Simulation summary

LAK on r2SCAN geometries predicts that an In atom (bonded to 6 O at 2.06 to 2.32 Å) in low-density a-InGaZnO4 (ρ = 5.24 g/cm³) (defect-free, quenched sample 3) (remark: such values missed their lab check, which had only other elements; a learned potential made the glass) has a quadrupole coupling C_Q of ¹¹⁵In of -111 MHz.